* La$_2$AlGe$_2$ [No. 127], neutral Ge vacancy defect (VGe), 30-atom simulation cell: HSE mean density of states in a window of roughly ±0.4 eV centred on E$_F$ 0.404 states/eV per atom
* PbMn$_2$Br$_6$ [No. 12]: r2SCAN+D3(BJ) magnetization M 1.11 Bohr magnetons per atom
* Pd3AsSe [C2/m]: HSE mean density of states in a window of roughly ±0.2 eV centred on E$_F$ 0.444 states/eV per atom
* Zr$_4$CoPt [No. 124], (101)-oriented surface, 8.3 Å thick film: HSE03 mean density of states in a window of roughly ±0.2 eV centred on E$_F$ 0.858 states/eV per atom